First-principles data

Formula	System	Functional	Remark	Result
wz-Ga$_{0.75}$Sc$_{0.25}$N with a cation-site In concentration of 12.5%	zero external stress, random alloy modelled by one Ga$_{30}$Sc$_{12}$In$_{6}$N$_{48}$ SQS, no domain walls	r²SCAN	not checked against measurements	piezoelectric stress coefficient e$_{33}$ 1.44 C/m²; piezoelectric stress coefficient e$_{31}$ -0.50 C/m²; piezoelectric stress coefficient e$_{15}$ -0.27 C/m²; substrate-clamped piezoelectric coefficient (e$_{31}$,f) -1.16 C/m²
wurtzite AlN alloyed with Mg and Zr at 8.33% and 8.33% of the cation sites, respectively	(0001) film, 0% biaxial strain, one Al$_{40}$Mg$_{4}$Zr$_{4}$N$_{48}$ SQS, single-domain	GGA-PBEsol	not checked against measurements	piezoelectric stress coefficient e$_{33}$ 2.01 C/m²; piezoelectric stress coefficient e$_{31}$ -0.70 C/m²; piezoelectric stress coefficient e$_{15}$ -0.35 C/m²; substrate-clamped piezoelectric coefficient (e$_{31}$,f) -1.54 C/m²
polar orthorhombic (Pca21) HfO2 with Gd on 6.25% of the cation sites, Si on 3.12% of the cation sites and compensating vacancies on 1.56% of the O sites	stress-free, one quasi-random Hf29Gd2SiO63 cell, single domain, axis 1 the long one and 3 along the polarization as counted from fluorite	HSE	not checked against measurements	piezoelectric stress coefficient e$_{33}$ -0.86 C/m²; piezoelectric stress coefficient e$_{31}$ -1.17 C/m²; piezoelectric stress coefficient e$_{32}$ -0.98 C/m²; piezoelectric stress coefficient e$_{15}$ -0.08 C/m²; piezoelectric stress coefficient e$_{24}$ 0.58 C/m²
wurtzite GaN with Zn on 16.7% of the cation sites and Zr on 16.7% of the cation sites	stress-free, one quasi-random Ga32Zn8Zr8N48 cell, single domain	HSE	not checked against measurements	piezoelectric stress coefficient e$_{33}$ 1.69 C/m²; piezoelectric stress coefficient e$_{31}$ -0.49 C/m²; piezoelectric stress coefficient e$_{15}$ -0.26 C/m²; substrate-clamped piezoelectric coefficient (e$_{31}$,f) -1.21 C/m²
wurtzite GaN with Y on 16.7% of the cation sites	(0001) film at +1% biaxial strain, one quasi-random Ga40Y8N48 cell, single domain	GGA-PBEsol	not checked against measurements	piezoelectric stress coefficient e$_{33}$ 1.57 C/m²; piezoelectric stress coefficient e$_{31}$ -0.51 C/m²; piezoelectric stress coefficient e$_{15}$ -0.27 C/m²; substrate-clamped piezoelectric coefficient (e$_{31}$,f) -1.16 C/m²
wurtzite GaN alloyed with Mg and Ti at 8.33% and 8.33% of the cation sites, respectively	zero external stress, random alloy modelled by one Ga$_{40}$Mg$_{4}$Ti$_{4}$N$_{48}$ SQS, no domain walls	r²SCAN	not checked against measurements	piezoelectric stress coefficient e$_{33}$ 0.92 C/m²; piezoelectric stress coefficient e$_{31}$ -0.40 C/m²; piezoelectric stress coefficient e$_{15}$ -0.24 C/m²; substrate-clamped piezoelectric coefficient (e$_{31}$,f) -0.67 C/m²
wz-Al$_{0.67}$Sc$_{0.33}$N with a cation-site Y concentration of 16.7%	(0001) film, +1% biaxial strain, one Al$_{24}$Sc$_{16}$Y$_{8}$N$_{48}$ SQS, single-domain	LDA	not checked against measurements	piezoelectric stress coefficient e$_{33}$ 3.75 C/m²; piezoelectric stress coefficient e$_{31}$ -0.90 C/m²; piezoelectric stress coefficient e$_{15}$ -0.17 C/m²; substrate-clamped piezoelectric coefficient (e$_{31}$,f) -4.45 C/m²
wurtzite AlN with Zn on 25% of the cation sites and Ti on 25% of the cation sites	stress-free, one quasi-random Al24Zn12Ti12N48 cell, single domain	LDA	not checked against measurements	piezoelectric stress coefficient e$_{33}$ 1.79 C/m²; piezoelectric stress coefficient e$_{31}$ -0.56 C/m²; piezoelectric stress coefficient e$_{15}$ -0.25 C/m²; substrate-clamped piezoelectric coefficient (e$_{31}$,f) -1.50 C/m²
ZrO$_{2}$:(La,F) in the polar Pca2₁ phase, 6.25% cation-site La and 3.12% anion-site F	unstressed, one Zr$_{30}$La$_{2}$O$_{62}$F$_{2}$ special quasi-random structure, single-domain, long axis labelled 1, positive 3 along the polarization relative to the fluorite parent phase	GGA-PBEsol	not checked against measurements	piezoelectric stress coefficient e$_{33}$ -1.55 C/m²; piezoelectric stress coefficient e$_{31}$ -1.59 C/m²; piezoelectric stress coefficient e$_{32}$ -1.56 C/m²; piezoelectric stress coefficient e$_{15}$ -0.25 C/m²; piezoelectric stress coefficient e$_{24}$ 0.83 C/m²
wurtzite Ga0.75Sc0.25N with Al on 16.7% of the cation sites	stress-free, one quasi-random Ga28Sc12Al8N48 cell, single domain	HSE	not checked against measurements	piezoelectric stress coefficient e$_{33}$ 1.62 C/m²; piezoelectric stress coefficient e$_{31}$ -0.53 C/m²; piezoelectric stress coefficient e$_{15}$ -0.26 C/m²; substrate-clamped piezoelectric coefficient (e$_{31}$,f) -1.26 C/m²
strontium-doped HfO$_{2}$ in the polar Pca2_1 phase, Sr on 3.12% of cation sites with compensating V_O on 1.56% of O sites	(001) layer strained biaxially by +2%, random alloy modelled by a single Hf$_{31}$SrO$_{63}$ SQS, no domain walls, long axis as 1 and polarization direction as 3, fluorite taken as the nonpolar reference	GGA-PBEsol	not checked against measurements	piezoelectric stress coefficient e$_{33}$ -2.01 C/m²; piezoelectric stress coefficient e$_{31}$ -2.92 C/m²; piezoelectric stress coefficient e$_{32}$ -1.92 C/m²; piezoelectric stress coefficient e$_{15}$ -0.61 C/m²; piezoelectric stress coefficient e$_{24}$ 0.38 C/m²
polar orthorhombic (Pca21) HfO2 with Y on 12.5% of the cation sites, Ti on 6.25% of the cation sites and compensating vacancies on 3.12% of the O sites	stress-free, one quasi-random Hf26Y4Ti2O62 cell, single domain, axis 1 the long one and 3 along the polarization as counted from fluorite	r²SCAN	not checked against measurements; the polar phase is strongly distorted	piezoelectric stress coefficient e$_{33}$ -0.57 C/m²; piezoelectric stress coefficient e$_{31}$ -0.78 C/m²; piezoelectric stress coefficient e$_{32}$ -0.60 C/m²; piezoelectric stress coefficient e$_{15}$ -0.01 C/m²; piezoelectric stress coefficient e$_{24}$ 0.70 C/m²